dicobalt hexacarbonyl tert-butylacetylene adsorbed on amorphous SiO2 with 4.1 OH per nm², coverage 0.69 per nm², intact
functional: ωB97M-V//r²SCAN+rVV10
remark: the same calculation in r2SCAN+rVV10 missed its lab check; one small patch, and a learned potential made the glass; the surface is metastable, as it has a lower form
adsorbate binding energy E<sub>b</sub> (more negative = stronger binding): -1.14 eV